barium magnesium silver germanide (Ba2Mg3AgGe4) [P-4m2, tetragonal]; r2SCAN meta-GGA; reflectance (450 nm) 46 %; reflectance (550 nm) 36 %; reflectance (633 nm) 29 %; reflectance (650 nm) 29 %
lanthanum gold gallium germanide (LaAu2GaGe) [P4/nmm, tetragonal]; r2SCAN meta-GGA; reflectance (450 nm) 50 %; reflectance (550 nm) 52 %; reflectance (633 nm) 51 %; reflectance (650 nm) 51 %
MoMnRuAl intermetallic [F-43m, cubic]; r2SCAN meta-GGA; reflectance (450 nm) 56 %; reflectance (550 nm) 55 %; reflectance (633 nm) 58 %; reflectance (650 nm) 57 %
Y6PTe3S2 [C2/m, monoclinic]; r2SCAN+rVV10; reflectance (450 nm) 23 %; reflectance (550 nm) 36 %; reflectance (633 nm) 39 %; reflectance (650 nm) 38 %
In5Bi3 intermetallic [I4/mcm, tetragonal]; r2SCAN+rVV10; reflectance (450 nm) 81 %; reflectance (550 nm) 82 %; reflectance (633 nm) 83 %; reflectance (650 nm) 82 %
Ni5ZnAl2 intermetallic [I4/mmm, tetragonal]; r2SCAN meta-GGA; reflectance (450 nm) 51 %; reflectance (550 nm) 57 %; reflectance (633 nm) 60 %; reflectance (650 nm) 60 %
La2TaIr3 intermetallic [R-3m, rhombohedral]; r2SCAN meta-GGA; reflectance (450 nm) 52 %; reflectance (550 nm) 53 %; reflectance (633 nm) 52 %; reflectance (650 nm) 52 %
SrPd3In2 intermetallic [P6_3/mmc, hexagonal]; r2SCAN meta-GGA; reflectance (450 nm) 46 %; reflectance (550 nm) 49 %; reflectance (633 nm) 58 %; reflectance (650 nm) 62 %
La3SnO [C2/m]; r2SCAN+rVV10; reflectance (450 nm) 42 %; reflectance (550 nm) 43 %; reflectance (633 nm) 46 %; reflectance (650 nm) 46 %
TiNb7 intermetallic [I4/mmm, tetragonal]; r2SCAN meta-GGA; reflectance (450 nm) 55 %; reflectance (550 nm) 52 %; reflectance (633 nm) 54 %; reflectance (650 nm) 56 %
YZr3 [P63/mmc]; r2SCAN meta-GGA; reflectance (450 nm) 59 %; reflectance (550 nm) 59 %; reflectance (633 nm) 61 %; reflectance (650 nm) 61 %
BaRuInGa2 intermetallic [P4/mmm, tetragonal]; r2SCAN meta-GGA; reflectance (450 nm) 46 %; reflectance (550 nm) 46 %; reflectance (633 nm) 45 %; reflectance (650 nm) 44 %
Ba2IrCuGa6 intermetallic [R-3m, rhombohedral]; r2SCAN meta-GGA; reflectance (450 nm) 54 %; reflectance (550 nm) 57 %; reflectance (633 nm) 53 %; reflectance (650 nm) 52 %
copper indium fluoride (Cu2InF8) [I422, tetragonal]; r2SCAN meta-GGA; reflectance (450 nm) 8 %; reflectance (550 nm) 8 %; reflectance (633 nm) 8 %; reflectance (650 nm) 7 %
CuAg2Zn intermetallic [Imm2, orthorhombic]; r2SCAN meta-GGA; reflectance (450 nm) 64 %; reflectance (550 nm) 90 %; reflectance (633 nm) 93 %; reflectance (650 nm) 93 %
LaIrCd intermetallic [Cmcm, orthorhombic]; r2SCAN meta-GGA; reflectance (450 nm) 55 %; reflectance (550 nm) 52 %; reflectance (633 nm) 54 %; reflectance (650 nm) 54 %
La2IrCu3Ga4 [P-4m2]; r2SCAN meta-GGA; reflectance (450 nm) 49 %; reflectance (550 nm) 57 %; reflectance (633 nm) 62 %; reflectance (650 nm) 63 %
ScNiRuZn intermetallic [Pmmm, orthorhombic]; r2SCAN meta-GGA; reflectance (450 nm) 48 %; reflectance (550 nm) 55 %; reflectance (633 nm) 59 %; reflectance (650 nm) 60 %
SrCa3Zn2 intermetallic [P4mm, tetragonal]; r2SCAN meta-GGA; reflectance (450 nm) 51 %; reflectance (550 nm) 74 %; reflectance (633 nm) 76 %; reflectance (650 nm) 76 %
scandium indium oxide (Sc3InO) [Cmcm, orthorhombic]; r2SCAN meta-GGA; reflectance (450 nm) 45 %; reflectance (550 nm) 55 %; reflectance (633 nm) 55 %; reflectance (650 nm) 54 %
terbium rhodium germanide (TbRhGe2) [Immm, orthorhombic]; r2SCAN meta-GGA; reflectance (450 nm) 46 %; reflectance (550 nm) 45 %; reflectance (633 nm) 47 %; reflectance (650 nm) 47 %
Ba3Au2Al2 intermetallic [Immm, orthorhombic]; r2SCAN meta-GGA; reflectance (450 nm) 44 %; reflectance (550 nm) 58 %; reflectance (633 nm) 60 %; reflectance (650 nm) 61 %
La2NiPt3In2 intermetallic [P3m1, trigonal]; r2SCAN meta-GGA; reflectance (450 nm) 43 %; reflectance (550 nm) 47 %; reflectance (633 nm) 50 %; reflectance (650 nm) 52 %
praseodymium ruthenium silicide (PrRu2Si2) [I4/mmm, tetragonal]; r2SCAN meta-GGA; reflectance (450 nm) 37 %; reflectance (550 nm) 49 %; reflectance (633 nm) 48 %; reflectance (650 nm) 48 %